When Ca2PF [Pmmn] is calculated with DD-PBE0, the calculated band gap is 2.2 eV.